| compound | case | functional | remark | shift of the vacuum level from the unmodified surface (against the potential deep in the slab) [eV] |
|---|---|---|---|---|
| initially bare diamond(100), with symmetric dimers (2×1), after adsorbing 15.8 HF per nm² | 1.01 nm² cell | RPBE//r2SCAN+rVV10 | r2SCAN+rVV10 missed its lab check on level shifts; r2SCAN+rVV10's magnetism here may be an artefact | 0.07 |
| GaN(10-10), with one OH on each top Ga and one H on each top N, after adsorbing 4.1 HCl per nm² | 0.99 nm² cell | r2SCAN+rVV10 | a rebuilt layer, which a real surface needn't reach | 1.34 |
| H-terminated Ge(100)-(2×1) (one H on each dimer atom) after adsorption of 1.6 O per nm² | 1.28 nm² cell | HSE06//r2SCAN+rVV10 | a rebuilt layer, which a real surface needn't reach; r2SCAN+rVV10 missed its lab check on level shifts | 0.08 |
| a rearranged form of bare β-Si3N4(0001), after replacing 2.0 N per nm² by 3 Br each | 1.50 nm² cell | HSE06//r2SCAN+rVV10 | a rebuilt layer, which a real surface needn't reach | 0.28 |
| pristine (2×2) adatom–rest-atom Si(111) slab after HF adsorption at 5.9 per nm² | 1.53 nm² cell | HSE06//r2SCAN+rVV10 | a rebuilt layer, which a real surface needn't reach; r2SCAN+rVV10 missed its lab check on level shifts | 0.72 |
| AlN(0001), with OH on three in four of the top Al atoms and H2O on the rest, after adsorbing 4.0 HF per nm² | 1.00 nm² cell | HSE06//r2SCAN+rVV10 | a rebuilt layer, which a real surface needn't reach; the polar slab has an unscreened field; the starting surface has a lower form | 0.76 |
| initially bare tetragonal SrTiO3(001), TiO2-ended, after replacing 14.9 O per nm² by S | 1.21 nm² cell | HSE06//r2SCAN+rVV10 | a rebuilt layer, which a real surface needn't reach | 1.35 |
| HCl/hexagonal La₂O₃(0001) at 0.8 HCl nm⁻², from the clean surface | 1.20 nm² cell | rev-vdW-DF2//r2SCAN+rVV10 | - | 0.40 |
| surface of amorphous Al₂O₃, initially clean, with HCl adsorbed at an areal density of 14.4 nm⁻² | 1.11 nm² cell | rev-vdW-DF2//r2SCAN+rVV10 | a rebuilt layer, which a real surface needn't reach; one patch of a glass that a learned potential made | 1.57 |
| α-quartz SiO2(10-10) with 7.6 vicinal silanols per nm², after adsorbing 6.1 HF per nm² | 1.31 nm² cell | r2SCAN+rVV10 | - | 0.20 |
| 4H-SiC(112̄0), originally bare, with an adsorbed HCl density of 14.9 nm⁻² | 1.07 nm² cell | RPBE//r2SCAN+rVV10 | a rebuilt layer, which a real surface needn't reach; r2SCAN+rVV10 missed its lab check on level shifts | 0.89 |
| initially bare rutile TiO2(110), after replacing 2.6 O per nm² by S | 1.15 nm² cell | r2SCAN+rVV10 | sensitive to the slab's thickness | 0.29 |
| bare GaAs(110) following fluorine adsorption, 3.0 × 10¹⁴ cm⁻² F added | 1.35 nm² cell | r2SCAN+rVV10 | a rebuilt layer, which a real surface needn't reach; this method missed its lab check on level shifts | 0.92 |
| amorphous HfO2 with 6.7 OH per nm², after adsorbing 1.7 HCl per nm² | 1.20 nm² cell | RPBE//r2SCAN+rVV10 | a rebuilt layer, which a real surface needn't reach; one patch of a glass that a learned potential made | 0.78 |